{"formula": "CaO (calcia)", "sg": "P6₃/mmc", "xc": "HSE06", "calculated band gap [eV]": 4.83, "measured": "CaO (Fm-3m): band gap 7.0 eV"}
{"formula": "MgZnPI", "sg": "Pmm2", "xc": "SCAN", "calculated band gap [eV]": 1.84}